Within HSE06, the Y–Cu complex (Y_{Hf}–Cu_{i}) in baddeleyite-type HfO2 (lowest formation energy configuration for each q) (remark: not checked against measurements) is found to have an Ω_rel for q = +1 with EF at the valence-band maximum of 13.0 Å³ and a ΔV_rel (q = +1, EF = EC) of 13.1 Å³. Within r2SCAN, the C–vacancy complex (C_{i}–Va_{Al}) in ZrAl (space group No. 63) (in a hole beside the vacant site) is found to have a ΔV_rel, 192-site supercell of -1.1 Å³, a separation between the defect atom and its nearest Al neighbour of 2.10 angstrom and a distance from the C defect atom to the center of the vacant site of 2.16 angstrom. The Ga–O complex (Ga_{In}–O_{i}) in bixbyite In2O3 (space group No. 206) (lowest formation energy configuration for each q) was studied in HSE06 (remark: not checked against measurements), where its Ω_rel for q = +1 with EF at the valence-band maximum equals 1.6 Å³ and its ΔV_rel (q = +1, EF = EC) equals 7.5 Å³. The S–vacancy complex (S_{P}–Va_{In}) in zincblende InP (space group No. 216) (lowest formation energy configuration for each q) was studied in DD-r2SCAN (remark: the spin is unsure), where its relaxation volume in charge state 0 equals -7.6 Å³, its min. slope of formation energy vs. (001) biaxial tensile strain across orientational variants of the defect, charge 0 equals 16 meV/%, its maximum dE_f/dε over defect orientations for biaxial tensile strain in the (001) plane, charge state 0 equals 38 meV/%, its minimum ∂E_form/∂ε over orientations, uniaxial tension along [110] with lateral relaxation, charge state 0 equals -12 meV/% and its strain derivative of the defect formation energy for uniaxial stress along [110] (tensile strain positive), charge state 0, maximum over defect orientations equals 34 meV/%. Within HSE06, interstitial Fe in θ-Al2O3 (space group C2/m) (in the lowest form on its migration path) (remark: a rival form or path lies close; not checked against measurements) is found to have an Ω_rel for q = +3 with EF at the valence-band maximum of 16.5 Å³ and a ΔV_rel (q = +3, EF = EC) of 38.3 Å³. Within HSE06, a H interstitial (H_{i}) in cubic Sc2O3 (in the lowest-energy configuration along its migration path) (remark: a rival form or path lies close; not checked against measurements) is found to have an Ω_rel for q = -1 with EF at the valence-band maximum of 3.7 Å³ and a ΔV_rel (q = -1, EF = EC) of 2.4 Å³. Within DD-r2SCAN, the N–Nb complex (N_{O}–Nb_{Sn}) in rutile SnO2 (lowest formation energy configuration for each q) (remark: the pair may not be bound; not checked against measurements) is found to have an Ω_rel for q = +1 with EF at the valence-band maximum of 1.3 Å³ and a ΔV_rel (q = +1, EF = EC) of 9.9 Å³. Within r2SCAN, fluorine trapped by the titanium vacancy in TiTaN2 (space group No. 141) (F surrounded by 6 N, 2 Ta and 1 Ti) (remark: the real crystal is probably full of vacancies, unlike this ideal one; rough, from a coarse k-mesh) is found to have a relaxation volume of 3.6 Å³.